First-principles data

formula; system; theory; remark; result
non-crystalline InGaZnO₄; Zn atom (bonded to 6 O at 2.02 to 2.36 Å), non-defective cell, melt-quench realization 5; LAK on r²SCAN geometries; "such values missed their lab check; a learned potential made the glass"; ⁶⁷Zn quadrupolar coupling constant C_Q 16.5 MHz
amorphous multicomponent oxide with In, Ga and Zn cations in a mole ratio of 1:3:6; "Zn atom (bonded to 4 O; 2.52 Å from the defect) at interstitial H (charge +1; as a hydroxyl; nearest metals Zn at 2.5 Å, In at 2.5 Å, Zn at 2.8 Å, In at 2.8 Å and Zn at 2.8 Å)"; r2SCAN; "such values missed their lab check; a learned potential made the glass; the sign means little, as η is near 1"; "⁶⁷Zn quadrupolar coupling constant C_Q 27.5 MHz; asymmetry parameter of the nuclear quadrupole interaction 0.94"